Calculated properties

- Ti$_{2}$InSnC (titanium indium tin carbide) [#156]: r2SCAN volume per atom 17.1 Å³ per atom
- GdLu$_{7}$Mo$_{11}$O$_{44}$(SO$_{4}$) [#1]: r2SCAN heat of formation -2.67 eV atom⁻¹
- Ba$_{2}$GaSbO$_{6}$ [#225]: HSE06 theoretical smallest valence-to-conduction band separation at the same k-point 2.14 eV, theoretical band gap including spin-orbit coupling 2.14 eV
- pyrochlore In$_{2}$Ge$_{2}$O$_{7}$, (3 3 1) surface: r2SCAN+rVV10 (remark: may be polar) surface formation energy 1.79 J/m2
- CuCd$_{2}$ZnS$_{4}$ (copper cadmium zinc sulfide) [#121]: r2SCAN modulus of elasticity in shear 18 GPa, Young modulus 50 GPa
- InAs$_{3}$O$_{9}$ [#9]: HSE06 theoretical smallest valence-to-conduction band separation at the same k-point 4.54 eV, theoretical band gap including spin-orbit coupling 4.54 eV
- Y$_{2}$GaHf$_{3}$N$_{3}$ (yttrium gallium hafnium nitride) [#12]: r2SCAN total magnetic moment per atom 0.00 μ_B/atom
- GaAsO$_{4}$ [#63]: HSE06 theoretical smallest valence-to-conduction band separation at the same k-point 4.17 eV, theoretical band gap including spin-orbit coupling 4.05 eV, ρ$_{calc}$ 5.12 g cm⁻³, E$_{compound}$ − E$_{competing}$ phases 56 meV/atom; vs measured: GaAsO4 (hexagonal, P3121): density 4.2 g/cm³ (calculated from X-ray cell)